Calculated properties

crystal	case	functional	shortest non-bonded adsorbate Si to surface C distance [Å]	largest change in Si-F bond length on adsorption [Å]
SiF4 on a free-standing graphene monolayer	adsorbed as the whole molecule, 0.77 per square nanometre	r2SCAN+rVV10	3.52	0.001